DFT results

Task: estimate the the study of adsorption in BEEF-vdW (on RPBE's structures) result for the (001) facet of spinel AlV₂O₄ in Fd3̄m.
Answer: spread of the adsorption energy of CO over BEEF-vdW's ensemble 0.26 eV

Q: What does the study of adsorption in BEEF-vdW (on RPBE's structures) give for the (001) surface of Sr2Rh3As3 in Immm?
A: The spread of the adsorption energy of CO over BEEF-vdW's ensemble is 0.17 eV.

Q: What does the study of adsorption in BEEF-vdW (on RPBE's structures) give for the (0001) facet of HfZr₇ in P6̄m2 (slab: large)?
A: The spread of the adsorption energy of CO over BEEF-vdW's ensemble is 0.27 eV.

Q: What does the study of adsorption in BEEF-vdW (on RPBE's structures) give for the (110) facet of Nb₂W₃ in I4/mmm?
A: The spread of the adsorption energy of CO over BEEF-vdW's ensemble is 0.21 eV.

Task: estimate the the study of adsorption in BEEF-vdW (on RPBE's structures) result for the (0001) facet of Zr₂AlC MAX phase.
Answer: spread of the adsorption energy of CO over BEEF-vdW's ensemble 0.28 eV

Task: estimate the the study of adsorption in BEEF-vdW (on RPBE's structures) result for the (001) facet of ZrTaN in P4/nmm.
Answer: spread of the adsorption energy of CO over BEEF-vdW's ensemble 0.15 eV

Task: estimate the the study of adsorption in BEEF-vdW (on RPBE's structures) result for the (210) facet of MoCoB in Pnma.
Answer: spread of the adsorption energy of CO over BEEF-vdW's ensemble 0.18 eV